Si(111)-2×2 with adatoms plus rest atoms, clean, surface Si atom (bonded to 4 Si; 2.1 Å below the adsorbate-free surface's top heavy atom; one of 2 alike) beside reacted HF (split into F (on Si) and H (on Si)), coverage 0.65 per nm² | r2SCAN ΔSCF on r2SCAN+rVV10 geometries (remark: the real surface's full reconstruction is left out; other products may be lower) | BE(Si 2p3/2) relative to E_vac of the surface prior to adsorption (single-line experimental calibration) 103.91 eV | Si 2p3/2 chemical shift referenced to the substrate's own Si 2p3/2 line -0.17 eV | Si 2p3/2 CLS in the initial-state approximation, relative to the substrate peak -0.23 eV | relaxation contribution to the Si 2p3/2 chemical shift with respect to the substrate peak 0.06 eV
β-Si3N4(0001) surface with 6.0 OH and 6.0 NH groups per nm², Si atom (bonded to 3 Cl and Si, and to O of the surface) of intact adsorbed Si2Cl6, coverage 0.67 per nm² | HSE06 ΔSCF on r2SCAN+rVV10 geometries (remark: its lab check passed, but had no case like this; the surface is metastable, as it has a lower form; partly dissociated, with a bond stretched by over 18%; a bond of the surface opens) | BE(Si 2p3/2) relative to E_vac of the surface prior to adsorption (single-line experimental calibration) 108.31 eV | Si 2p3/2 chemical shift referenced to the substrate's own Si 2p3/2 line 1.17 eV
Si0.5Ge0.5(100)-(2×1) with the dangling bond of every dimer atom saturated by one H, Si atom (in C4H13N2Si; bonded to H and 2 N, and to Si of the surface) of the adsorbed product of the step Si-H* + SiH(NMe2)3 → Si-SiH(NMe2)2* + HNMe2, coverage 0.82 per nm² | PBEsol ΔSCF on r2SCAN+rVV10 geometries (remark: its lab check passed, but had no case like this; one random arrangement of the alloy; the product may have lower forms) | BE(Si 2p3/2) relative to E_vac of the surface prior to adsorption (single-line experimental calibration) 104.90 eV | Si 2p3/2 chemical shift referenced to the substrate's own Si 2p3/2 line 0.82 eV
amorphous SiO2 with a surface OH density of 4.1 nm⁻², Si atom (in F2Si; bonded to 2 F, and to 2 O of the surface) of the adsorbed product of the step O-H* + O-SiF3* → (O)2SiF2* + HF (earlier: SiF4 binds at O-H and loses F as HF), coverage 0.69 per nm² | PBEsol ΔSCF on r2SCAN+rVV10 geometries (remark: its lab check passed, but had no case like this; one small patch, and a learned potential made the glass; the surface is metastable, as it has a lower form; the product may have lower forms) | BE(Si 2p3/2) relative to E_vac of the surface prior to adsorption (single-line experimental calibration) 109.79 eV | Si 2p3/2 chemical shift referenced to the substrate's own Si 2p3/2 line 1.20 eV